Simulation summary

With HSE06 (relaxed in HSE06) + transition-state theory with r2SCAN prefactors, we obtain for oxygen vacancy occupied by two hydrogen atoms in low-density amorphous InGaZnO₄ (5.24 g/cm³) (per-site values, averaged) (remark: a learned potential made the glass; not checked against measurements) a log10(Γ/s⁻¹) of the minimum-barrier 2 H(metal) → H(metal) + hydroxyl transition, q = 0, T = 100 °C of -7.3, a log10(Γ/s⁻¹) of the minimum-barrier 2 H(metal) → H(metal) + hydroxyl transition, q = 0, T = 250 °C of -1.4 and a log10(Γ/s⁻¹) of the minimum-barrier 2 H(metal) → H(metal) + hydroxyl transition, q = 0, T = 400 °C of 2.0.
Calculations on oxygen vacancy in amorphous In–Zn–O (In:Zn = 2:1) (per-site values, averaged) with DD-PBE0 + transition-state theory with r2SCAN prefactors (remark: a learned potential made the glass; not checked against measurements) yield a lg(k/s⁻¹) of lowest-barrier vacancy hopping at 100 °C in charge state +2 of 4.5, a lg(k/s⁻¹) of lowest-barrier vacancy hopping at 250 °C in charge state +2 of 7.0 and a lg(k/s⁻¹) of lowest-barrier vacancy hopping at 400 °C in charge state +2 of 8.2.
With r2SCAN + transition-state theory, we obtain for a V_O+2H complex in a-InGaZnO (In:Ga:Zn = 1:2:1) (per-site values, averaged) (remark: a learned potential made the glass; not checked against measurements) a log10 hopping rate [s⁻¹], easiest (lowest-Ea) H hop among metals, charge 0, 100 °C of 4.4, a log10 hopping rate [s⁻¹], easiest (lowest-Ea) H hop among metals, charge 0, 250 °C of 6.8 and a log10 hopping rate [s⁻¹], easiest (lowest-Ea) H hop among metals, charge 0, 400 °C of 8.1.